First-principles data

Compound; Symmetry; Case; Functional; Remark; Energy of formation [eV/atom]; measured
ordered W0.5Mo0.5S2; Pmmn; -; r²SCAN+rVV10; doubtful: it includes the strain energy of another functional's geometry; -1.0; -
ordered ZnS0.75Te0.25; Amm2; -; MACE-MPA-0 (machine-learned potential); -; -0.7; -
Ge3Sb2Se3Te3; Cm; -; r2SCAN; -; -0.1; -
PbAl2GeI2; P3m1; -; PBE+D3; -; -0.2; -
K3Au3Sb2; R-3m; -; PBEsol; -; -0.4; -
BiSbS3; R3m; freestanding sheet, 1 layer; PBE+D3(BJ); -; -0.4; -
ordered Hf0.5Zr0.5O2; Pc; -; SevenNet-0 (machine-learned potential); -; -3.5; -
Hf2LaKO6; Fm-3m; -; SevenNet-l3i5 (machine-learned potential); -; -3.2; -
δ-GaSe; P63mc; freestanding sheet, 1 layer; PET-OMAD-S+D3(BJ) (machine-learned potential); -; -0.4; -
Fe7NiB4; Amm2; -; r2SCAN; doubtful: it includes the strain energy of another functional's geometry; -0.2; -
Sn2Hf2Se7S; Cm; -; PBE+D3(BJ); -; -0.9; -
Nb2Ta2Sr5O15; P-3m1; -; vdW-DF; doubtful: it includes the strain energy of another functional's geometry; -3.2; -
SiS2; Pa-3; -; PW91; doubtful: it includes the strain energy of another functional's geometry; -0.1; SiS2 (Ibam): formation enthalpy -250.6 kJ/mol, or -0.8658 eV/atom (298 K)
Sn3Ge2SiN8; Pm; -; MACE-MPA-0+D3(BJ) (machine-learned potential); -; -0.2; -
IrSe2; Pa-3; -; LDA; doubtful: it includes the strain energy of another functional's geometry; -0.3; -
ZrHfPbBaO6; Pmmm; -; r2SCAN; -; -3.2; -
CsCd4As3; R-3m; -; LDA; doubtful: it includes the strain energy of another functional's geometry; -0.2; -
ZrHf3CN3; Amm2; -; PBE+SOC; doubtful: it includes the strain energy of another functional's geometry; -1.5; -
Pd2Co3; I4/mmm; -; PBE; doubtful: it includes the strain energy of another functional's geometry; 0.1; -
WMoNbZr3N6; Cm; -; MACE-MPA-0 (machine-learned potential); -; -0.9; -
Hf6S6Te5Se; P31m; -; PET-OMAD-S (machine-learned potential); doubtful: it includes the strain energy of another functional's geometry; -1.2; -
PdPtTi2Si2; Pmn21; -; PBEsol; doubtful: it includes the strain energy of another functional's geometry; -1.0; -
In2GaAs3; P3m1; -; PBE+D3; doubtful: it includes the strain energy of another functional's geometry; -0.3; -
Ti4PbSnBa2O12; Amm2; -; SevenNet-l3i5 (machine-learned potential); -; -2.7; -